Simulation summary

In2GaBN4 (space group #156)
functional: GFN1-xTB (tight binding)
mean atomic volume: 13.1 A^3/atom

potassium lanthanum ruthenium oxide KLaRu2O6 (space group #38), ε_biax = +2.4% in the (001) plane
functional: PBEsol
E_strained − E_unstrained: 14.73 meV/atom
half-trace of the in-plane stress tensor (compression negative): 8.073 GPa